Calculated properties

formula	symmetry	system	functional	remark	E_form [eV]
LaInF6	Fm-3m	neutral hydrogen in an interstitial position, 32-atom cell, from the pure elements	r²SCAN+D3(BJ)	-	2.18
RuRh2	I4/mmm	neutral rhodium vacancy defect, 27-atom cell, Ru-rich	r2SCAN meta-GGA	-	2.56
Ba4PBiO	I4mm	neutral phosphorus vacancy defect, 35-atom cell, from the pure elements	vdW-DF	doubtful: it includes the strain energy of another functional's geometry	4.77
RhNiCu2	R-3m	neutral Rh vacancy, 36-atom cell, from the pure elements	DFT (PBEsol)	-	1.41
La3Pt2Si4	C2/m	neutral lanthanum vacancy defect (site 2 of 2), 27-atom cell, from the pure elements	HSE06 hybrid DFT	doubtful: it includes the strain energy of another functional's geometry	5.14
SrTe2	Pnma	neutral strontium vacancy defect, 24-atom cell, Sr-rich	r2SCAN meta-GGA	-	5.23
UMnO4	Imma	neutral manganese-on-uranium antisite defect, 24-atom cell, from the pure elements	r2SCAN meta-GGA	-	7.04
Ga5AlAs5Sb	Pm	neutral gallium vacancy defect (site 4 of 5), 24-atom cell, from the pure elements	r2SCAN meta-GGA	doubtful	2.53
CoNi3Cu2Al6	Amm2	neutral Ni vacancy (site 3 of 3), 24-atom cell, from the pure elements	DFT-LDA	doubtful: it includes the strain energy of another functional's geometry	1.37
Ba2Pd6SiAs	R-3m	neutral Ba vacancy, 30-atom cell, from the pure elements	PET-OMat-S (machine-learned potential)	-	3.37
BaMg4Pd	Pmma	neutral barium vacancy defect, 24-atom cell, from the pure elements	optB88-vdW	doubtful: it includes the strain energy of another functional's geometry	2.02
Ti3Al	I4/mmm	neutral titanium vacancy defect (site 1 of 2), 36-atom cell, Ti-rich	r2SCAN meta-GGA	-	2.59
AgGa6Sn	P4/mmm	neutral gallium-on-silver antisite defect, 32-atom cell, from the pure elements	HSE06 hybrid DFT	doubtful: it includes the strain energy of another functional's geometry	-0.16
BaZn3Ga4	P4/mmm	neutral gallium vacancy defect, 32-atom cell, from the pure elements	DFT (PBEsol)	-	1.30
Mo2Ir3Rh3	P-6m2	neutral molybdenum-on-iridium antisite defect, 24-atom cell, from the pure elements	r2SCAN meta-GGA	-	0.24
ordered Hf0.5Ti1.5CN	R-3m	neutral titanium vacancy defect (next to 3 C and 3 N), 32-atom cell, from the pure elements	DFT (PBEsol)	-	6.54
CsUZrTe5	Pmma	neutral cesium vacancy defect, 32-atom cell, from the pure elements	r2SCAN meta-GGA	doubtful	3.29
Y3Pd12Bi	P4/mmm	neutral Pd vacancy (site 5 of 5), 32-atom cell, from the pure elements	HSE06 hybrid DFT	doubtful: it includes the strain energy of another functional's geometry	1.49
LaPdIn4Ga2	P4/mmm	neutral carbon in an interstitial position, 32-atom cell, from the pure elements	BEEF-vdW	doubtful: it includes the strain energy of another functional's geometry	2.82
Sr3ScIn12	P4/mmm	neutral Sc-on-Sr antisite (site 2 of 2), 32-atom cell, from the pure elements	PET-OMat-S (machine-learned potential)	-	0.23
Mg3Y3PdGa2	P31m	neutral magnesium-on-gallium antisite defect, 27-atom cell, from the pure elements	r2SCAN meta-GGA	-	2.00
SrCu2GeS4	P3221	neutral strontium self-interstitial, 24-atom cell, from the pure elements	DFT-LDA	-	-1.36
ordered GaAs0.125Sb0.875	Amm2	neutral arsenic-on-antimony antisite defect (site 1 of 4), 32-atom cell, from the pure elements	PET-OMat-S (machine-learned potential)	-	-0.23
Au5Ag4In3	Cm	neutral indium vacancy defect (next to 3 Ag, 3 Au and 6 In), 36-atom cell, from the pure elements	r2SCAN meta-GGA	doubtful: a label or description may not fit the structure that was computed	0.60
La4AlSn3	Pmm2	neutral lanthanum vacancy defect (next to 1 Al and 6 Sn), 32-atom cell, from the pure elements	MACE-MPA-0 (machine-learned potential)	-	2.53
Cd3Zn2SSe4	Cm	neutral Zn interstitial, 30-atom cell, from the pure elements	HSE06 hybrid DFT	doubtful: it includes the strain energy of another functional's geometry	2.47
AgInSe2O8	C2/m	neutral O vacancy (site 3 of 3), 36-atom cell, from the pure elements	DFT (PBEsol)	-	1.22
BaMg2LaCo	P4/mmm	neutral cobalt vacancy defect, 30-atom cell, from the pure elements	PET-OMat-S (machine-learned potential)	-	0.23
Gd5Sb3	P63/mcm	neutral hydrogen in an interstitial position, 32-atom cell, Gd-rich	DFT (PBEsol)	-	-0.81
Rb2LiAlH6	P-3m1	neutral Al-on-Li antisite, 60-atom cell, from the pure elements	DFT (PBEsol)	-	2.88
ScFe5Ga7	Cm	neutral iron vacancy defect (next to 3 Fe and 7 Ga), 26-atom cell, from the pure elements	MACE-MPA-0 (machine-learned potential)	-	1.03
Nb5Pt3O	P63/mcm	neutral oxygen vacancy defect, 36-atom cell, from the pure elements	BLYP	doubtful: it includes the strain energy of another functional's geometry	4.01